First-principles data

formula; symmetry; system; method; remark; surface energy [J/m²]
MoCrAl; I4mm; (110) surface, 8.7 Å film; SevenNet-l3i5 (machine-learned potential); -; 1.95
HfOS; P213; (001) surface, 8.5 Å film; GGA-PBEsol; -; 1.59
AlNbO4; Cmmm; (010) surface, 9.7 Å film; DFT-LDA; -; 0.71
B2 iron monoaluminide; -; (110) face, slab thickness = 4.1 Å; PET-OMat-S (machine-learned potential); -; 1.66
FePtSi2; No. 4; (001) face, slab thickness = 4.7 Å; rev-vdW-DF2; doubtful: it includes the strain energy of another functional's geometry; 1.32
B2 MgSc; No. 221; (110) face, slab thickness = 5.0 Å; SevenNet-0 (machine-learned potential); -; 0.86
AuBiTe4; No. 10; (100) face, slab thickness = 11.7 Å; GGA-PBE; doubtful: it includes the strain energy of another functional's geometry; 0.18
Nb2SC MAX phase; P63/mmc; (11-20) surface, 8.2 Å film; PET-MAD-S 1.6 (machine-learned potential); -; 2.08
Na3Cl2I; P-3m1; (11-20) surface, 8.5 Å film; GGA-PBE; -; 0.21
AgGaTe2; I-42d; (110) surface, 4.5 Å film; r2SCAN+D3(BJ); doubtful: it includes the strain energy of another functional's geometry; 0.37
hexagonal close-packed yttrium; -; (0001) face, slab thickness = 16.7 Å; GGA-PBEsol; -; 1.10
AlBN2; R3m; (11-20) surface, 5.7 Å film; r²SCAN; doubtful: the cells may differ in a second way, such as a distortion that only some of them made, so their differences needn't come from the stated change; 0.83
Nb2AsP; No. 44; (100) face, slab thickness = 8.5 Å; WC; doubtful: it includes the strain energy of another functional's geometry; 2.67
B82-Zr2Al; No. 194; (11-20) face, slab thickness = 7.3 Å; PET-OMat-S (machine-learned potential); -; 1.57
GeSi2C2Sn; No. 156; (11-20) face, slab thickness = 3.5 Å; r²SCAN; -; 0.88
HfZrCN; No. 160; (11-20) face, slab thickness = 9.7 Å; GGA-PBEsol; -; 3.39